| compound | symmetry | case | theory | electron effective mass m* [mₑ] | experimental value |
|---|---|---|---|---|---|
| orthorhombic tridymite (silica) | C222₁ | +4.5% uniaxial strain along [010], other dimensions held | PBE+D4 | 3.40 | SiO2 (amorphous): electron mass = 0.5 m_e (film, tunnelling effective mass, thermally grown thin oxide, Fowler-Nordheim tunnelling) |